Q: What does r²SCAN give for delafossite AgInO2 [R-3m] (-3% biaxial strain in the (11-20) plane, other dimensions held)?
A: The energy relative to the unstrained structure is 31.77 meV atom⁻¹ and the average in-plane stress (tensile positive) is -11.96 GPa.

Task: estimate the rev-vdW-DF2 result for In7GaTe3Se5 [P3m1] (+3% biaxial strain in the (0001) plane).
Answer: energy relative to the unstrained structure 10.80 meV atom⁻¹ and average in-plane stress (tensile positive) 1.757 GPa

Task: estimate the MACE-MPA-0 (machine-learned potential) result for Sc2SbSe [R-3m] (-1.2% biaxial strain in the (11-20) plane).
Answer: energy relative to the unstrained structure 2.663 meV atom⁻¹ and average in-plane stress (tensile positive) -1.583 GPa

Task: estimate the GGA-PBEsol result for Ni5Cu7 [P3m1] (+2.4% biaxial strain in the (0001) plane) (remark: doubtful).
Answer: energy relative to the unstrained structure 13.53 meV atom⁻¹

Task: estimate the CHGNet 0.3.0 (machine-learned potential) result for tetragonal lanthanum vanadate (+2.25% biaxial strain in the (001) plane, other dimensions held).
Answer: energy relative to the unstrained structure 7.727 meV atom⁻¹ and average in-plane stress (tensile positive) 3.412 GPa

Q: What does CHGNet 0.3.0 (machine-learned potential) give for Mn4Ni5 [I4/mmm] (+3% biaxial strain in the (001) plane) (remark: not the ground state)?
A: The energy relative to the unstrained structure is 5.727 meV atom⁻¹ and the average in-plane stress (tensile positive) is 2.446 GPa.

Task: estimate the rigid-ion Morse (force field) result for LiNbO3-type MgTiO3 [R3c] (+1% biaxial strain in the (0001) plane).
Answer: energy relative to the unstrained structure 2.410 meV atom⁻¹ and average in-plane stress (tensile positive) 3.736 GPa

Q: What does MACE-MPA-0 (machine-learned potential) give for V6CrGe [Pm-3] (+2.4% uniaxial strain along [001], other dimensions held)?
A: The energy relative to the unstrained structure is 5.627 meV atom⁻¹ and the uniaxial stress σ (positive in tension) is 5.689 GPa.